Simulation summary

α-cristobalite SiO2(101) with 2.4 OSiMe3 and 2.4 OH per nm², loss peak (mostly the O-H stretch of OH bonded to Si) in the infrared difference spectrum (after less before, reacting groups only, field normal to the surface, 20 cm-1 line width) of the step O-H* + HfCl4 → O-HfCl3* + HCl, 1.6 nm² cell / r2SCAN+rVV10 (remark: not checked against measurements; one of several forms of this termination; the product may have lower forms) / IR band strength lost per cell, taken as that of one line with the same peak amplitude 6.5 km/mol